| compound | symmetry | functional | atomic volume [A^3/atom] |
|---|---|---|---|
| trigonal ordered Ga₀.₅Al₀.₅As | P3m1 | PET-MAD-S 1.6 (machine-learned potential) | 23 |